DFT results

## manganese nickel arsenide (Mn$_6$Ni$_{16}$As$_7$) [Fm$\bar{3}$m]
r²SCAN results
bulk elastic modulus: 172 GPa

## silver zinc indium telluride (AgZnInTe$_3$) [Cm]
HSE06 with spin-orbit coupling where it matters, at 300 K results
HSE06 hole DOS mass: 0.40 m₀